Simulation summary

Q: What does r²SCANh give for Ag2HgThTi4O12 (space group Immm)?
A: The calculated band gap is 1.84 eV.

Task: estimate the DFT-HSE06 result for MgPdCu2H4 (space group I-42m).
Answer: V/N 9.1 A^3/atom

Task: estimate the DFT-r2SCAN result for tetragonal AgScS2 (space group I41/amd).
Answer: net magnetization 0.00 μB/atom

Q: What does Meep, on r²SCAN+rVV10 give for tetragonal Ta3W4GeSi13 (space group I4mm)?
A: The optical transmission through the wire-grid polarizer (WGP) at 365 nm is 58 %.

Task: estimate the DFT-r2SCAN result for monoclinic Ag2CuF8 (space group P21/c).
Answer: V/N 13.3 A^3/atom

Task: estimate the DFT-r2SCAN result for orthorhombic ScSbO4(1 0 0) (space group P21212).
Answer: surface formation energy 1.48 J m-2

Task: estimate the DFT-r2SCAN result for LiAl3Si6 (space group Pmma).
Answer: net magnetization 0.00 μB/atom

Q: What does r²SCAN+rVV10 give for cristobalite-like GeSe2 (space group I-42d)?
A: The density is 4.73 g/cm3, the decomposition energy (negative if stable) is -34 meV/atom and the cohesive energy (E_coh) is 3.46 eV/atom.
In the lab, GeSe2 (amorphous) shows a density of 4.16 g/cm³ (293 K). In the lab, GeSe2 (phase not stated) shows a cohesive energy of 3.14 eV per atom (heats of formation).

Task: estimate the HSE06+D3 result for orthorhombic Mo3SeS5 (space group Pna21).
Answer: ν (strongest IR line, HSE06) 406 1/cm, maximum IR mode intensity calculated with HSE06 69 km/mol per formula unit, total IR intensity per unit volume (HSE06) 1.60 km/mol per Å³, HSE06-calculated ratio of the strongest infrared line's strength to the summed strength of all lines 28 % and maximum phonon frequency ω_max at Γ (HSE06, no NAC) 494 1/cm

Q: What does strained cells' levels (r²SCAN, without spin-orbit coupling) give for tetragonal Ag2ZnSiTe4 (space group I-4) (temperature: 300, bands: hse06, carriers: electrons, doping: 19)?
A: The deformation potential constant E1 for electrons is 5.1 eV.

Q: What does DFT-r2SCAN give for Nd14Cu2P6S7 (space group P63/mmc) (remark: 4f levels left out)?
A: The calculated band gap is 0.00 eV.

Task: estimate the DFT-HSE06 result for MgPa2O6 (space group Immm).
Answer: calculated Eg^dir 4.48 eV, density 8.83 g/cm3 and decomposition energy (negative if stable) -8 meV/atom

Q: What does r²SCAN+rVV10 give for Pt3S2 (space group R-3m)?
A: The V/N is 21.4 A^3/atom.

Task: estimate the DFT-HSE06 result for trigonal Ca2PrAs2Br (space group P-3m1) (remark: 4f levels left out).
Answer: calculated band gap 0.92 eV

Task: estimate the DFT-r2SCAN result for La2AcPo3 (space group Immm).
Answer: redness minus yellowness (a* − b*) 27

Q: What does DFT-r2SCAN give for rhombohedral Rb3KBa4Ti4Nb4O24 (space group R3m) (remark: without LO-TO splitting)?
A: The highest phonon wavenumber at q = 0 (without LO–TO splitting) is 829 1/cm.